Task: estimate the r2SCAN result for PtZn2O4 [No. 95].
Answer: nearest-neighbour Zn–O distance 1.97 Å and nearest-neighbour Pt–O distance 2.01 Å

Task: estimate the r2SCAN result for Ag3Mn(IO3)6 [P-1].
Answer: nearest-neighbour I–O distance 1.80 Å, nearest-neighbour Mn–O distance 1.92 Å and nearest-neighbour Ag–O distance 2.39 Å

Q: What does r2SCAN give for Ga2MgSc3 [No. 123]?
A: The nearest-neighbour Sc–Ga distance is 2.88 Å and the nearest-neighbour Sc–Mg distance is 3.06 Å.

Q: What does r2SCAN give for Ir3Zr5Y2 [No. 36]?
A: The nearest-neighbour Zr–Ir distance is 2.65 Å, the nearest-neighbour Y–Ir distance is 2.82 Å and the nearest-neighbour Y–Zr distance is 3.15 Å.